Simulation summary

We ran PBEsol on Sc2Mn4SiGeC2 (Amm2) and found that its cell volume per atom is 13 Å³ per atom.
When In3Al2P5 (R3m, rhombohedral) is calculated with PET-OMat-S (machine-learned potential), the cell volume per atom is 24 Å³ per atom.
We ran HSE06 on CuNiO2 (I4122, tetragonal) (+3% biaxial strain in the (100) plane) and found that its cell volume per atom is 10 Å³ per atom.
When ScAsS2 (C2/c) is calculated with r²SCAN, the cell volume per atom is 22 Å³ per atom.